Q: What does r²SCAN+U give for Ac3AgCo2O9 in Cc?
A: The hole effective mass along [010] is 1.3 m0, the hole mass along an axis tilted 9° from [101] is 1.3 m0 and the hole mass along an axis tilted 12° from [10−1] is 2.7 m0.

Q: What does r²SCAN+rVV10 shifted to the HSE06 gap give for Br6 Pu1 Sr1 in #148?
A: The calculated absorption threshold measured from the band-gap energy is 0.02 eV, the direct absorption onset at α = 10 μm⁻¹ is 2.67 eV, the α at 589 nm (direct transitions only) is 0.75 per μm and the theoretical maximum power conversion efficiency of a 0.5 μm thick solar cell from direct absorption is 19.6 %.

Task: estimate the r²SCAN shifted to the HSE06 gap result for O8 Rb1 Se2 Y1 in #147.
Answer: ordinary refractive index at 589 nm 1.62 and real part of the refractive index for E ∥ c at 589 nm 1.65

Task: estimate the r²SCAN+rVV10 result for IrS2 in P-1.
Answer: ε″ (interband, 3 eV) 14 and ε″ (interband, 5 eV) 8.6

Task: estimate the r²SCAN result for As1 Sc3 Se2 in #12.
Answer: average interband dielectric loss factor ε″ over the 800–2500 nm band 9.8

Q: What does r²SCAN+rVV10 give for Pt3 Rh2 Se10 in #164?
A: The ε″ (interband, 3 eV) is 17 and the ε″ (interband, 5 eV) is 4.9.

Task: estimate the r²SCAN result for Hf2In2C in R-3m.
Answer: 5d orbital population per Hf atom (occupied states) 2.9, centre of gravity of the occupied Hf 5d states with respect to the Fermi energy -2.85 eV, 5s orbital population per In atom (occupied states) 1.1, centre of gravity of the occupied In 5s states with respect to the Fermi energy -5.29 eV, 5p orbital population per In atom (occupied states) 2.0 and centre of gravity of the occupied In 5p states with respect to the Fermi energy -2.73 eV

Task: estimate the r²SCAN+rVV10 result for C13H13AgN4O4S in P-1.
Answer: average atomic basin volume of silver from Bader analysis 21.1 Å^3, average atomic basin volume of carbon from Bader analysis 9.8 Å^3, average atomic basin volume of oxygen from Bader analysis 16.0 Å^3, average atomic basin volume of nitrogen from Bader analysis 11.5 Å^3, average atomic basin volume of hydrogen from Bader analysis 5.4 Å^3 and average atomic basin volume of sulfur from Bader analysis 21.7 Å^3